DFT results

HSE06 predicts that Ba3Sc4O9 in R-3 has a calculated smallest valence-to-conduction band separation at the same k-point of 5.38 eV, a ρ of 5.33 g/cc and a formation energy ΔEcp relative to the most competing phases of -11 meV atom⁻¹.
r2SCAN+rVV10 predicts that a (111) slab of monoclinic Ba₄P₂S in No. 9 (remark: may be polar) has a surface energy γ of 0.69 J/m².
r2SCAN+rVV10 gives trigonal IrSn₂Te in No. 164 a volume of 24.9 Å³ per atom.
r2SCAN predicts that a (011̄3) slab of trigonal Y₂ThO₄ClF in No. 164 has a surface energy γ of 0.67 J/m².